With r2SCAN+rVV10, we obtain for the reaction 1/2 Cl2(g) → Cl(surface) on clean Au(111) surface after uptake of 6.9 Cl atoms/nm² (periodic surface cell, 0.87 nm² in area) (remark: this method missed its lab check; a rebuilt layer, which a real surface needn't reach) a mean reaction energy (from zero up to this coverage) of -1.20 eV and a mean reaction energy (from 4.6 per nm² up to this coverage) of -1.04 eV.